Simulation summary

Formula, Symmetry, Case, Theory, Work function [eV]
Sr10Al4Si6O, Immm, "(011) surface, ending in SrO over Si", r²SCAN, 2.46
Ta14AuS2(0001) slab, "R-3, No. 148", "outermost layer Ta3S, subsurface Ta", r²SCAN, 3.89